Crystal  Symmetry  Method  Result
Rb2Te2  #55  r2SCAN+rVV10  gap slope with pressure 46.4 meV/GPa; calculated gap slope with log volume -0.79 eV; calculated least direct gap slope with log volume -1.01 eV; hydrostatic bulk modulus 17.1 GPa
In4BiLiS8  #160  r2SCAN meta-GGA  formation energy -0.79 eV/atom
Ru4Nb5Ta  #12  r2SCAN meta-GGA  mean interband ε2 from 800 to 2500 nm 49
AlPt6Ni5  #12  r2SCAN meta-GGA  nearest neighbours (Ni–Pt) 2.61 Å; nearest neighbours (Pt–Al) 2.62 Å